YAG (Y₃Al₅O₁₂) by r2SCAN0 -> electronic part of the relative permittivity (ε_el) 3.17; vs measured: electronic permittivity 3.5 (garnet)